DFT results

## GeSc2Se4, sheet
hybrid DFT (HSE06) results
remark: doubtful
conduction band minimum below the vacuum level: 4.75 eV

## Zn2La3YO8 [Amm2]
MACE-MPA-0 (machine-learned potential) results
ΔEf: -2.87 eV/atom